First-principles data

formula & symmetry & system & functional & remark & result & lab value \\
\hline
tetragonal Cu1 In3 N2 S2 & P$\bar{4}$m2, #115 & - & SevenNet-l3i5 (machine-learned potential) & without LO-TO splitting & highest zone-center phonon frequency 495 cm⁻¹ & - \\
tetragonal Ba1 Co2 Ge1 P1 & I4mm, #107 & - & r2SCAN & - & formation energy -0.62 eV per atom & - \\
monoclinic Mo1 S6 Sn1 W1 & Cm, #8 & - & DD-PBE0 & - & theoretical smallest direct gap 0.784 eV & - \\
2H-silicon & - & (10$\bar{1}$0) plane strained biaxially by -1.5% & modified Tersoff (force field) & - & energy relative to the unstrained cell 6.453 meV/atom; mean in-plane stress, positive in tension -3.513 GPa & - \\
cubic Ge1 Ru2 Ti1 & Fm$\bar{3}$m, #225 & - & r2SCAN & without LO-TO splitting & highest zone-center phonon frequency 251 cm⁻¹ & - \\
tetragonal Mg1 Te4 Zn3 & P$\bar{4}$2m, #111 & same cell size and shape as MnZn$_{3}$Te$_{4}$ & PBEsol & - & highest zone-centre vibration of the computed cell 288.2 cm⁻¹ & - \\
PbCd3Se3S & Cm & - & r2SCAN & - & density 5.604 g/cm³; mean distance to the nearest neighbour 2.626 Å; lattice constant a 8.817 Å; lattice constant b 8.746 Å; lattice constant c 7.402 Å; β of the conventional cell 122.4 ° & - \\
cubic In1 Sr1 Zn2 & F$\bar{4}$3m, #216 & - & r2SCAN & - & density 6.008 g/cm³; mean distance to the nearest neighbour 3.104 Å; lattice constant a 7.168 Å; mean distance from the Zn site to its 8 nearest neighbours 3.104 Å & - \\
trigonal Cu2 In1 La1 O4 & P$\bar{3}$m1, #164 & +3% biaxial strain in (0001), no Poisson relaxation & HISS+SOC & - & theoretical smallest direct gap 2.804 eV; energy relative to the unstrained cell 20.77 meV/atom; mean in-plane stress, positive in tension 6.604 GPa & - \\
Be3Cd3SeTe5 & P3m1 & - & PET-MAD-S 1.6 (machine-learned potential) & - & shear modulus (Hill average) 18.49 GPa; Young's modulus (Hill average) 48.86 GPa; elastic constant C11 63.89 GPa; elastic constant C12 33.91 GPa; elastic constant C13 28.48 GPa; elastic constant C33 107.6 GPa & - \\
tetragonal As1 Ga4 P1 Sb2 & I$\bar{4}$, #82 & - & PBEsol & without LO-TO splitting & highest zone-center phonon frequency 340 cm⁻¹ & - \\
luzonite (Cu$_{3}$AsS$_{4}$) & - & - & MACE-MPA-0 (machine-learned potential) & - & elastic constant C44 34.37 GPa; Poisson's ratio (Hill average) 0.326; longitudinal speed of sound in a polycrystal 4.631 km/s; transverse speed of sound in a polycrystal 2.355 km/s; elastic Debye temperature 296.8 K & Cu3AsS4 (phase not stated): longitudinal speed of sound = 5.5 km/s (298 K, ultrasound), transverse speed of sound = 3.3 km/s (298 K, ultrasound) \\